Calculated properties

Within r2SCAN+rVV10, orthorhombic Cs2Pt3Po4 [Fmmm, orthorhombic] is found to have a me*[100] of 0.38 m₀, an electron mass parallel to the c-axis of 0.51 m₀ and an effective mass of electrons along the crystallographic b axis of 1.3 m₀.
triclinic C11H4F3NS [P-1, triclinic] was studied in r2SCAN+rVV10, where its electron effective mass at 19° from [011] equals 5.5 m₀ and its effective mass of electrons at an angle of 6° to the crystallographic a axis equals 8.8 m₀.
Rb6Si10O23 [P-62m] was studied in DFT (r2SCAN), where its effective mass of conduction electrons within the a–b plane equals 0.49 m₀ and its electron mass parallel to the c-axis equals 0.52 m₀.
monoclinic CoTeO4 [P2/m, monoclinic] was studied in r2SCAN+U+rVV10, where its effective mass of electrons along the crystallographic b axis equals 0.37 m₀, its effective mass of electrons at an angle of 10° to the crystallographic a axis equals 0.54 m₀ and its conduction-band effective mass at 10° from the normal to the (001) plane equals 0.70 m₀.
tetragonal Li2TlGaSe4 [I-4, tetragonal] was studied in r2SCAN+rVV10, where its effective mass of conduction electrons within the a–b plane equals 0.27 m₀ and its electron mass parallel to the c-axis equals 0.39 m₀.
ilmenite-type TiSnO3 [R-3] was studied in r2SCAN+rVV10, where its effective mass of conduction electrons within the a–b plane equals 1.9 m₀ and its electron mass parallel to the c-axis equals 1.7 m₀.
Sn2SBrCl [P2/c] was studied in r2SCAN+rVV10, where its electron effective mass at 3° from [101] equals 0.24 m₀, its effective mass of electrons along the crystallographic b axis equals 0.38 m₀ and its electron effective mass at 6° from [10−1] equals 0.57 m₀.
Within DFT (r2SCAN), orthorhombic Sm3ReO7 [Amm2, orthorhombic] is found to have an electron mass parallel to the c-axis of 2.1 m₀.
Within DFT (r2SCAN), perovskite LaErO3 is found to have a me*[100] of 2.2 m₀, an effective mass of electrons along the crystallographic b axis of 2.3 m₀ and an electron mass parallel to the c-axis of 9.1 m₀.
Within r2SCAN+rVV10, monoclinic NpCCl [C2/m, monoclinic] is found to have a me*[100] of 0.98 m₀ and an effective mass of electrons along the crystallographic b axis of 1.1 m₀.
Within DFT (r2SCAN), tetragonal LaAuOSe [P4bm, tetragonal] is found to have an effective mass of conduction electrons within the a–b plane of 0.40 m₀ and an electron mass parallel to the c-axis of 0.35 m₀.
Cs2PuO2F4 [C2/m] was studied in DFT (r2SCAN), where its effective mass of electrons along the crystallographic b axis equals 36 m₀.
Within DFT (r2SCAN), trigonal Rb3Ho(PO4)2 [P-3m1, trigonal] is found to have an effective mass of conduction electrons within the a–b plane of 0.46 m₀ and an electron mass parallel to the c-axis of 0.48 m₀.
Within r2SCAN+U+rVV10, hexagonal FrVCl3 [P63/mmc, hexagonal] is found to have an effective mass of conduction electrons within the a–b plane of 6.3 m₀ and an electron mass parallel to the c-axis of 3.6 m₀.
orthorhombic Na4(SeO4)2·3H2O [Fdd2, orthorhombic] was studied in DFT (r2SCAN), where its me*[100] equals 0.55 m₀, its electron mass parallel to the c-axis equals 0.60 m₀ and its effective mass of electrons along the crystallographic b axis equals 0.61 m₀.
Within DFT (r2SCAN), triclinic CuSn(BO3)2 [P-1, triclinic] is found to have an effective mass of electrons at an angle of 9° to the crystallographic a axis of 11 m₀ and an electron effective mass at 8° from [01−1] of 18 m₀.